DFT results

[r²SCAN+rVV10] monoclinic Cs3GeTe3 [C2/c, #15]: equilibrium crystal shape (ECS) elongation = 1.05, flatness of the minimum-surface-energy crystal shape = 1.016, Wulff area fraction of the main facet family = 33 %, average surface energy γ_avg of the Wulff particle = 0.28 J/m², ΔEf (5 nm particle) = -0.914 eV/atom, sphericity of the Wulff shape = 0.92
[r²SCAN for the defects, against the other code's G0W0 band edges] YAP (YAlO3): Fermi-level limit for hole doping measured upward from the one-shot GW valence band top = 1.54 eV, depth of the n-type pinning level below the G₀W₀ quasiparticle CBM = 2.04 eV
[r²SCAN+U] monoclinic GdMoO4F [P2_1/c, #14] (remark: the magnetic order is undecided): net magnetic moment μ = 0.00 μ_B/atom
[r²SCAN+rVV10] Ba3CdO [I4/mcm], (111) surface: electron work function = 2.41 eV
[r²SCAN+rVV10] orthorhombic Ag8CoSn3Te4S8 [Fmm2, #42]: net magnetic moment μ = 0.13 μ_B/atom
[HSE06 with spin-orbit coupling where it matters, over all directions] brownmillerite Ba2In2O5: me* = 0.29 m_0
[r2SCAN] tetragonal Cu4Ge [I4/m, #87], (110) facet: electron work function = 4.73 eV
[r2SCAN] monoclinic SmY15O24 [C2, #5]: bulk modulus B = 148 GPa